HfSb (No. 198), Zr-for-Hf substitution, 1 in 16; HSE06; electronic density of states near the Fermi level (within about 0.4 eV): 0.344 states/eV per atom
K2UO4 (potassium uranate) (No. 139), (001) surface plane, 19.8 Å film; HSE06; E_vac − E_CBM: 0.9 eV
Ni7Cu2 (P-62m); HSE06; electronic density of states near the Fermi level (within about 0.2 eV): 0.438 states/eV per atom; spin polarization ratio near the Fermi energy: -49.42 %; maximum local spin moment: 0.988 μB
PdLaMgSi2 (No. 119), As-for-Si substitution, 1 in 10; HSE06; electronic density of states near the Fermi level (within about 0.4 eV): 0.194 states/eV per atom